1. TlCuF3(100) surface (I4/mcm), 8.9 Å slab: DFT-LDA WF 6.65 eV